Computed values

| Formula | Space group | Case | experimental value | Theory | Remark | Result |
|---|---|---|---|---|---|---|
| LiFeP | P4/nmm | - | - | r2SCAN meta-GGA | - | d<sub>NN</sub>(Fe–P) 2.30 Å; d<sub>NN</sub>(Li–P) 2.59 Å |
| MoS2 | P-6m2 | - | MoS2 (hexagonal, P63/mmc): refractive index 4.7 (at 589 nm, single value for anisotropic crystal); MoS2 (molybdenite, P63/mmc): refractive index 4.336 (in the basal plane) | r2SCAN meta-GGA | - | ordinary index of refraction n<sub>o</sub> (E ⊥ c) 3.772; index of refraction for c-polarized light 2.244 |
| potassium tetrafluoroindate (KInF<sub>4</sub>) | Pnma | - | - | r2SCAN meta-GGA | - | rms displacement of K along the a axis at 298 K 0.143 Å; root mean square displacement (RMSD) of K along the crystallographic b axis at 298 K 0.139 Å; r.m.s. amplitude of thermal vibration of K along the c-axis at T = 298 K 0.138 Å; rms displacement of In along the a axis at 298 K 0.113 Å; root mean square displacement (RMSD) of In along the crystallographic b axis at 298 K 0.089 Å; r.m.s. amplitude of thermal vibration of In along the c-axis at T = 298 K 0.093 Å |
| IrGe<sub>4</sub> | P3<sub>1</sub>21 | - | - | r2SCAN meta-GGA | - | average phonon frequency of the Ir atoms 139 cm^-1; average phonon frequency of the Ge atoms 165 cm^-1 |
| Cu<sub>2</sub>MgGeSe<sub>4</sub> | I-42m | n-type conduction | - | HSE06 + SOC | - | S (900 K, doping 1e+18 cm⁻³) -436 uV/K; S (900 K, doping 1e+19 cm⁻³) -254 uV/K; S (900 K, doping 1e+20 cm⁻³) -144 uV/K |
| GeSe2 | Fdd2 | holes | - | HSE06 + SOC | - | S (300 K, doping 1e+18 cm⁻³) 671 uV/K; S (300 K, doping 1e+19 cm⁻³) 473 uV/K; S (300 K, doping 1e+20 cm⁻³) 282 uV/K; S (300 K, doping 1e+21 cm⁻³) 117 uV/K |
| Fe<sub>7</sub>Al | I4/mmm | - | - | DFT (PBEsol) | - | majority-spin plasma energy 2.4 eV; majority-spin density of states at the Fermi level 0.87 per eV per atom; λ<sub>ep</sub> for majority-spin carriers 0.58; spin-resolved λ<sub>tr</sub> for the majority channel 0.52; minority-spin plasma energy 1.7 eV; minority-spin density of states at the Fermi level 0.36 per eV per atom |
| Mg<sub>14</sub>CdZnO<sub>16</sub> | Pmmm | n-type conduction | - | r²SCAN + SOC | - | S (900 K, doping 1e+18 cm⁻³) -506 uV/K; S (900 K, doping 1e+19 cm⁻³) -310 uV/K; S (900 K, doping 1e+20 cm⁻³) -134 uV/K |
| MgTa<sub>2</sub>N<sub>4</sub> | Cmcm | - | - | HSE06 + SOC | - | intrinsic a-axis conductivity normalised by the relaxation time τ at 600 K 2.1e-05 ×10¹⁸ per Ω m s; intrinsic a-axis conductivity normalised by the relaxation time τ at 900 K 0.0026 ×10¹⁸ per Ω m s; undoped electrical conductivity over relaxation time along the b axis at 600 K 9.8e-06 ×10¹⁸ per Ω m s; undoped electrical conductivity over relaxation time along the b axis at 900 K 0.0014 ×10¹⁸ per Ω m s; σ<sub>cc</sub>/τ at zero doping and T = 600 K 8.5e-06 ×10¹⁸ per Ω m s; σ<sub>cc</sub>/τ at zero doping and T = 900 K 0.00097 ×10¹⁸ per Ω m s |
| palladium tetrafluoride (PdF<sub>4</sub>) | Fdd2 | n-type conduction | - | r²SCAN + SOC | The undoped crystal's own electrons and holes change the coefficient by 10 μV/K or more up to 10¹⁹ per cm³ at 900 K, and the second set's often at heavier doping and lower temperature too. Those values hang on the gap, and on giving electrons and holes the same relaxation time. r2SCAN usually makes a gap too narrow. HSE06 gives these bands a gap of 2.97 eV; The electrons are so heavy that they may hop rather than move in bands, which the calculation assumes | peak τ-scaled power factor σS²/τ at 300 K 18 ×10¹⁰ W/(m K² s); peak τ-scaled power factor σS²/τ at 600 K 20 ×10¹⁰ W/(m K² s); peak τ-scaled power factor σS²/τ at 900 K 20 ×10¹⁰ W/(m K² s) |
| PtSnS | Pca2<sub>1</sub> | - | - | r2SCAN meta-GGA | - | max. EO coefficient r<sub>ij</sub> 1.60 pm/V; maximum n³r 116 pm/V; maximum electro-optic figure of merit n³r/ε (ε along the field) 4.54 pm/V |
| Zn<sub>2</sub>Mo<sub>3</sub>O<sub>8</sub> | P6<sub>3</sub>mc | - | - | r²SCAN+U and r²SCAN | - | Raman shift of the strongest line 462 cm^-1; Raman peak area percent (strongest line) 16; Raman efficiency (strongest line) 690 ×10⁻⁹ per cm per sr; summed Raman efficiency ΣS_i (all peaks) 4200 ×10⁻⁹ per cm per sr; average electronic dielectric constant 6.17 |